| Crystal | System | Method | Remark | net energy change of the relaxed slab plus any departed species at rest, relative to the pristine slab and the free projectile [eV] |
|---|---|---|---|---|
| bare Si(100), with buckled dimers (p(2×2)) | one impact of a neutral 50 eV Ar atom, incident at 75° from the normal, on a line that passes 1.56 Å from Si at the top and 1.55 Å from Si 0.7 Å below the top, slab at 0 K | DFT-r2SCAN | not checked against measurements; one trajectory, not a mean; too near zero to tell its sign | 0.20 |